First-principles data

Q: What does r²SCAN molecular dynamics give for the recoil ejection of S from the surface of S/Cu(111) at a coverage of 1.5 atoms/nm² (outward normal impulse on an outermost sulfur atom bound to the surface via 3 copper neighbors, 0.66 nm² simulation cell at 0 K) (remark: this method missed its lab check on differences between elements' cohesive energies; from the kinematics of one elastic head-on hit from behind, so not a sputtering threshold)?
A: The minimum He ion energy to give the threshold recoil is 12.4 eV, the minimum Ne ion energy to give the threshold recoil is 5.14 eV, the minimum Ar ion energy to give the threshold recoil is 4.93 eV, the minimum Kr ion energy to give the threshold recoil is 6.09 eV, the minimum Xe ion energy to give the threshold recoil is 7.73 eV and the minimum electron energy to give the threshold recoil is 66.8 keV.

Task: estimate the r²SCAN molecular dynamics result for the recoil ejection of F from the surface of F/Ge(100) at a coverage of 1.6 nm⁻² (substrate initially bare with p(2×2) buckled dimers) (fluorine at the very top of the slab, attached through 1 F–Ge bond, recoiling perpendicularly outward, 0 K, 1.28 nm² cell) (remark: this method missed its lab check on differences between elements' cohesive energies; from the kinematics of one elastic head-on hit from behind, so not a sputtering threshold).
Answer: minimum He ion energy to give the threshold recoil 8.80 eV, minimum Ne ion energy to give the threshold recoil 5.06 eV, minimum Ar ion energy to give the threshold recoil 5.79 eV, minimum Kr ion energy to give the threshold recoil 8.39 eV, minimum Xe ion energy to give the threshold recoil 11.5 eV and minimum electron energy to give the threshold recoil 42.1 keV